Calculated properties

HISS predicts that In vacancy with 3 added H atoms near the amorphous Al2O3/amorphous In3GaZn2O8 interface (2.3 Å into the amorphous In3GaZn2O8 from interface 1) (remark: one site in one model; not checked against measurements) has an EB (positive = exothermic binding) from 3 atomic H, same charge 0 on both sides of the reaction of 13.73 eV.
HISS gives an In vacancy with added 3 H near the interface of amorphous HfO2 on amorphous In3GaZn2O8 (3.2 Å into the amorphous In3GaZn2O8 from interface 1) (remark: one site in one model; not checked against measurements) an E_bind(3 H) referenced to free atoms, positive for binding, at EF = EC of a-In3GaZn2O8 of 10.20 eV.